First-principles data

LiCuO (I4/mmm) was studied in hybrid DFT (HSE06), where its computed least direct gap equals 2.99 eV.
ZrTi3Al4 (P4/mmm) (start: r²SCAN) was studied in G₀W₀@r2SCAN, where its lifetime of electrons at 2 eV by G0W0 equals 3.8 fs, its inelastic mean free path of electrons at 2 eV by G0W0 equals 1.2 nm, its lifetime of holes at 2 eV by G0W0 equals 4.1 fs, its inelastic mean free path of holes at 2 eV by G0W0 equals 1.66 nm and its inelastic mean free path of electrons at 5 eV by G0W0 equals 0.6 nm.
zincblende aluminum arsenide (F-43m) was studied in derived from AMSET without the carriers' screening of phonons (r2SCAN's bands fitted to HSE06's, with spin-orbit coupling), and from the phonons' Boltzmann equation (r2SCAN), where its peak figure of merit with holes at 600 K for the lattice scaled from 300 K equals 0.0382.
SrMg5Si2 (Immm) was studied in DFT (r2SCAN), where its volume equals 22.9 Å³/atom.
Li2VF6 (P4_2/mnm) was studied in Boltzmann equation in r2SCAN (remark: without scattering by spins), where its ratio of the best direction's lattice thermal conductivity to the worst's at 300 K by the Boltzmann equation in r2SCAN equals 1.25, its lattice thermal conductivity in its worst direction at 300 K by the Boltzmann equation in r2SCAN equals 2.32 W/(m K) and its mean lattice thermal conductivity in r2SCAN at 300 K equals 2.71 W/(m K).
Sm3GaS6 (Cmc21) was studied in DFT (r2SCAN), where its bulk modulus equals 67 GPa.
HfTi5N4 (C2/m) was studied in DFT (r2SCAN), where its energy of formation equals -1.60 eV/atom.
Within DFT (r2SCAN), the (100) surface of Sr2NiWO6 (I4/m) is found to have a surface energy of 1.16 J/m2.